Computed values

| Compound | Space group | System | Method | Remark | Result |
|---|---|---|---|---|---|
| amorphous In-Zn-O with In:Zn = 1:5 | - | O atom (bonded to 4 Zn; 3.64 Å from the defect) at interstitial H (charge -1; as H on metal; nearest metals Zn at 1.7 Å, Zn at 1.8 Å, Zn at 2.2 Å, Zn at 2.7 Å and Zn at 2.7 Å) | DFT (r2SCAN) | not checked against measurements; a learned potential made the glass; usually not the lowest form at this charge; without the cell's charged background, about 0.2 eV higher per unit of positive charge; with the core hole its sign may differ | initial-state O 1s core-level binding energy shift relative to the O average in the defect-free film 0.15 eV; initial-state chemical shift of the O 1s XPS binding energy from the same atom's defect-free value -0.05 eV |
| oxygen interstitial defect in a-In-Ga-O, In/Ga = 1/2 | - | at a site where it rests at charge 0 as a peroxide ion, with O bonded to Ga at 1.93 Å, In at 2.58 Å, and O bonded to In at 2.09 Å, In at 2.22 Å, Fermi level at the conduction band minimum, against ½O2 | DD-PBE0 | a learned potential made the glass; not checked against measurements, and a related check on crystals missed; a single hole may be bound too weakly; one site in one model | defect formation energy E^f[X^q] for q = -1 -0.19 eV |
| Pt | Fm-3m, no. 225 | As_Pt at the (111) CTB | DFT (r2SCAN) | not checked against measurements | segregation energy at the site closest to the fault plane (negative = bound) -0.095 eV |
| reaction Co(Me-amd)2* → Co(CH3NC(CH3)NCH2)(Me-amd)* + H* on Co/Si-terminated CoSi(100) precovered with 2.6 N(CH3)2 per nm² | - | 1.56 nm² cell, Me-amd: N,N'-dimethylacetamidinate | r²SCAN+rVV10//rev-vdW-DF2 | the same calculation in rev-vdW-DF2 missed its lab check on clean surfaces' barriers; the slab's lower magnetic state isn't used; may be bound too weakly, as this method favours another spin | TS energy vs. gas-phase reactant -1.96 eV |
| bare Si(001)-2×1 | - | reaction GeH3SiH3(g) → GeH2SiH3* + H* (dissociative adsorption) at facing atoms of two dimer rows (bare Si and bare Si), 2.36 nm² cell | HSE06-D3(BJ)//r²SCAN+rVV10 | not checked against measurements | ΔE_ads of the pre-reaction complex (negative when bound) -0.91 eV |
| In on P's site near the interface of Al2O3 on In-terminated InP(001) | - | 7.8 Å into the InP from interface 2, the lower cation-terminated (001) face of InP against Al2O3, at a site bonded to 4 In | DFT (r2SCAN) | one site in one model; one charge is only metastable; includes a wider rearrangement of the stack; the same calculation in HSE06 missed its lab check | (+3/+2) charge transition level above the VBM of InP -0.20 eV |
| substitutional Re on the Ta site in amorphous Ta50N32O18 | - | mean over sites | PBEsol on r²SCAN geometries | not checked against measurements; a learned potential made the glass | substitution energy relative to bulk Re and bulk Ta 1.35 eV |
| clean (100) facet of MgO | - | ordered monolayer of the carboxylic acid C13H26O2 (R-COOH → RCOO* + H*, R = dodecyl, H* on a surface anion) | BEEF-vdW on rev-vdW-DF2 geometries | not checked against measurements; a small difference, which magnifies errors | differential reaction energy per molecule from 3.25 to 3.79 molecules/nm² (negative = favorable) -2.4 eV; differential reaction energy per molecule from 3.79 to 4.55 molecules/nm² (negative = favorable) -2.5 eV |
| Ta4N5 | I4/m, no. 87 | interstitial H (H(i)) diffusion | RPBE on rescaled r²SCAN geometries | not checked against measurements | 3D migration energy barrier Em without zero-point correction 1.95 eV; activation energy for three-dimensional migration including r2SCAN zero-point energy 1.84 eV |
| Cl_O in amorphous In-Ga-Zn-O (In:Ga:Zn = 2:1:2) | - | - | DFT (r2SCAN) | a learned potential made the glass; not checked against measurements; a lower hop is often missed; one hop doesn't show how mobile it is; the sites that gave a value needn't be typical | standard deviation across sites of the lowest single-hop activation energy of Cl, charge +1 0.49 eV |
| reaction Sc(Me-amd)3* → Sc(Me-amd)2* + Me-amd* on Al/Sc-terminated Al3Sc(111) precovered with 2.0 Me-amd per nm² | - | 2.03 nm² cell, Me-amd: N,N'-dimethylacetamidinate | rev-vdW-DF2 | this method missed its lab check on clean surfaces' barriers; the layer rearranges into a higher form than its reference, and a lower one may exist | activation barrier relative to the adsorbed reactant 1.00 eV |
| the aqueous cleavage of the Si-O bond of Si(NH2)(OH)2-OSiH3 (a cluster model of silicon oxynitride) by HF2⁻ with NH4⁺ | - | 3 further explicit waters, etchant at 1 mol/L, its parts already together, associative path | ωB97M-V/C-PCM//B3LYP-D4 | this method missed its lab check; probably overstates the barrier, as another protonated group would leave first; a lower path may exist | ΔG‡(25 °C, largest rise from reactants or any earlier minimum) 61.3 kJ/mol; log10(k_Eyring/s⁻¹) per bond at 25 °C with 1 mol/L pre-associated etchant 2.1 |
| clean (010) face of orthorhombic NiSi (Pnma, shortest axis b) | - | C atom (in C2H6N; bonded to 3 H and N; one of 2 alike) of reacted Ta(NMe2)5 (split into C8H24N4Ta (on Ni and Si) and C2H6N (on Ni and Si)), coverage 0.44 per nm² | r²SCAN ΔSCF on r²SCAN+rVV10 geometries | not checked against measurements; the thin slab distorts; the surface is metastable, as it has a lower form; other products may be lower | C 1s XPS chemical shift vs. C bonded to 3 H and N in gas-phase Ta[N(CH3)2]5 (adsorbate-free surface work function added) -0.22 eV; initial-state part of the C 1s shift (relative to C bonded to 3 H and N in gaseous Ta(NMe2)5, after adding the adsorbate-free surface's work function) 1.65 eV; final-state (screening) part of the C 1s shift (relative to C bonded to 3 H and N in gaseous Ta(NMe2)5, after adding the adsorbate-free surface's work function) -1.87 eV |
| Mg at the Σ9 (221)[1-10] symmetric tilt grain boundary in bcc Mo | - | substituting for Mo, 3.36 solute atoms per nm² | r²SCAN + Landauer transport | this method missed its lab check on pure metals' clean boundaries; may not be converged | ΔγGB (specific resistance change from the clean GB) 0.218 fΩ m²; specific resistance 1.11 fΩ m²; mean electron reflectivity 57.1 %; Landauer conductance per unit cross-sectional area 0.5139 ×10¹⁵ S/m² |
| alpha-Al2O3 | R-3c | C on Al's site next to Mg on Al's site, in its lowest form at each charge | DD-r²SCAN | the supercell may bias an open shell's anisotropy; not checked against measurements | change in formation energy per unit tensile biaxial strain in the (001) plane for charge state -1 with the Fermi level at the valence band maximum -43 meV/%; dE_f/dε for uniaxial stress ∥ [100] (ε > 0 in tension, q = -1, EF = E_VBM, min. over orientations) -25 meV/%; maximum strain derivative of the defect formation energy over orientations, uniaxial tension along [100], charge state -1, Fermi level at the VBM 2 meV/% |
| Si(OEt)4 adsorbed on Si0.5Ge0.5(100), with OH on each dimer's Si and H on its Ge, on alternate sides of the row | - | coverage 0.82 per nm², intact | HSE06-D3//r²SCAN+rVV10 | not checked against measurements; one random arrangement of the alloy | energy of adsorption, negative when adsorption is favorable -1.09 eV |